At the GGA-PBEsol level, a neutral Sn vacancy (5-fold site) in Sr2Rh4Sn3Bi (P-4m2) (30-atom cell) shows a N(E) within ~0.4 eV of EF of 0.569 states/eV per atom.
According to DFT-LDA, gallium incorporated on the iridium sublattice (Ga_{Ir}) in cubic Nb₃Ir (Pm3̄n) (1 out of 8) has a N(E) within ~0.4 eV of EF of 0.807 states/eV per atom.